Calculated properties

rVV10 predicts that AsBi2P3 (Cm) (remark: doubtful: the cell and its end members may not have kept one structure) has a ΔH_mix relative to AsP₅ (Cm) and AsBi₅ (Cm) of 83.61 meV/atom.